Simulation summary

| Crystal | Space group | Functional | Result |
|---|---|---|---|
| C10H8FNO4 | P-1 | r2SCAN+rVV10 | mean Bader charge (C) 0.29 e; mean Bader charge (H) 0.10 e; mean Bader charge (O) -0.82 e; mean Bader charge (N) 0.32 e; mean Bader charge (F) -0.69 e |
| monoclinic AuCuCa2N | P21/m | DFT-r2SCAN | nearest neighbours (Cu–N) 1.85 Å; nearest neighbours (Ca–N) 2.35 Å; nearest neighbours (Cu–Au) 2.49 Å |
| cubic Rh6Sc2C | Fm-3m | DFT-r2SCAN | absorption of a small sphere in water (400 to 700 nm) 12 μm²/μm³; absorption of a small sphere in water (700 to 1350 nm) 6.0 μm²/μm³ |
| LaGa(PO4)2 | P-3 | DFT-r2SCAN | volume 11.8 Å³ per atom |
| EuMnOSe | Cmc21 | DFT-r2SCAN | theoretical least direct gap 0.52 eV |
| tetragonal ZnCoHf2 | P4/mmm | DFT-r2SCAN | field gradient Vzz (Hf) 2.38 ×10²¹ V/m²; field gradient's asymmetry (Hf) 0.00; quadrupole coupling size (Hf) 194 MHz; highest NQR line (Hf) 41.6 MHz; field gradient Vzz (Co) -0.70 ×10²¹ V/m²; field gradient's asymmetry (Co) 0.00 |
| Pd5Cu5B2 | F-43m | DFT-r2SCAN | field gradient Vzz (B) -0.62 ×10²¹ V/m²; field gradient's asymmetry (B) 0.00; quadrupole coupling size (B) 0.610 MHz; highest NQR line (B) 0.305 MHz |
| orthorhombic In2Au10Sr | Fmmm | DFT-r2SCAN | mean Bader basin volume (Sr) 18.2 Å³; mean Bader basin volume (Au) 21.2 Å³; mean Bader basin volume (In) 16.2 Å³ |